Computed values

N4W3Zr3 (#5), (100) surface, 11.8 Å thin film; HSE06 hybrid DFT; computed band gap 0.00 eV
ScMnSi (P4/nmm); PBEsol+DMFT; largest lasting moment of a d shell in the paramagnet 1.865 μB; largest instantaneous moment of a d shell 2.561 μB
RbSiH3 (P21/m), (001) surface, 13.2 Å film; DFT-LDA; electron affinity 2.47 eV
KP2BiSe6 (P21); r2SCAN meta-GGA; computed widest gap near the Fermi level 2.109 eV; computed gap between filled and empty levels 2.109 eV